[hybrid DFT (HSE06)] low quartz (O2Si), complex of an oxygen vacancy and a magnesium dopant on a silicon site, charge +1, spin 1/2, about C1 symmetry, nucleus: O with 1 Si at 1.57 Å and 1 Mg at 1.80 Å, 3.14 Å from the atom with the most spin (remark: HSE06, which gave the structure, may spread the hole too far): ¹⁷O Fermi contact term = -1.30 MHz, anisotropic ¹⁷O hyperfine coupling constant b (A∥ = a + 2b) = -4.45 MHz, oxygen-17 quadrupole coupling constant (QCC) = -2.87 MHz, asymmetry of the EFG tensor = 0.33, spin-up minus spin-down electron count in the atom's Voronoi cell = 0.025 electrons, site-projected net spin of p character (PAW sphere) = 0.022 electrons